| Formula | Symmetry | Method | E(trivalent) − E(divalent) [eV per ion] | Volume contraction on going from the divalent to the trivalent state [%] |
|---|---|---|---|---|
| Ca3EuN2H2 | R-3m | r2SCAN+U | -1.02 | 6.6 |
| Eu2VO4 | I4/mmm | r2SCAN+U | 0.80 | 0.4 |
| Yb2NiGe | Amm2 | r2SCAN+U | 0.04 | 11.7 |
| NaYbS2 | R-3m | r2SCAN+U | -1.54 | 3.7 |
| Eu2IF3 | P-3m1 | r2SCAN+U | 2.88 | 4.1 |
| Eu2Pd5Au | P4/mmm | r2SCAN+U | -0.38 | 3.9 |
| Ca3SmMgCu | F-43m | r2SCAN+U | -0.17 | 4.3 |
| Ca3EuN2I2 | Pm | r2SCAN+U | 1.25 | 3.2 |